SiH2(NEt2)2 adsorbed on α-cristobalite SiO2(101) with 2.4 OSiMe3 and 2.4 OH per nm², coverage 0.61 per nm², intact; RPBE-D3//r2SCAN+rVV10 (remark: not checked against measurements; one of several forms of this termination); E_slab+ads − E_slab − E_ads,free: -0.63 eV
SiCl4 on an a-HfO2 surface with an OH density of 6.7 nm⁻², 0.84 intact molecules per nm²; RPA+rSE@PBEsol//r2SCAN+rVV10 (remark: not checked against measurements; one small patch, and a learned potential made the glass; at best metastable, as a reacted form is lower in r2SCAN+rVV10); E_slab+ads − E_slab − E_ads,free: -1.38 eV
H2S on the Si(100)-(2×1):F surface, one F on every dimer atom, 0.85 intact molecules per nm²; RPA+rSE@PBEsol//r2SCAN+rVV10 (remark: not checked against measurements); E_slab+ads − E_slab − E_ads,free: -0.31 eV
Zr(NMe2)4 adsorbed on bare α-Al2O3(0001), 0.73 intact molecules per nm²; r2SCAN+rVV10 (remark: not checked against measurements); E_slab+ads − E_slab − E_ads,free: -6.40 eV
C2H2 adsorbed on bare Ge(100), with buckled dimers (p(2×2)), coverage 0.78 per nm², intact; HSE06-D3//r2SCAN+rVV10 (remark: the same calculation in r2SCAN+rVV10 missed its lab check); E_slab+ads − E_slab − E_ads,free: -2.07 eV
MoO2F2 adsorbed on Mo(321); optB88-vdW//rev-vdW-DF2 (remark: the same calculation in rev-vdW-DF2 missed its lab check; some starts fell apart, so it may be short-lived); chemisorption or physisorption energy (negative if bound): -5.16 eV; formation energy ΔE_f with respect to solid molybdenum and gaseous HF, H2O and H2: -5.94 eV
Ru(EtCp)2 adsorbed on Ru(10-15) precovered with 1.2 (EtCp) per nm², 1.69 nm² surface supercell; r2SCAN+rVV10//rev-vdW-DF2 (remark: the same calculation in rev-vdW-DF2 missed its lab check on clean surfaces; an adsorbed state may be short-lived); chemisorption or physisorption energy (negative if bound): -2.60 eV; ΔΔE_ads vs. clean surface (positive = weaker binding): 1.04 eV